With LAK on r2SCAN geometries, we obtain for an O atom (bonded to 1 In, 1 Ga and 2 Zn at 1.86 to 2.51 Å) in amorphous InGaZnO4 (cooled at 3 K/ps) (defect-free, quenched sample 2) (remark: such values missed their lab check; a learned potential made the glass) a quadrupole coupling C_Q of ¹⁷O of -1.87 MHz.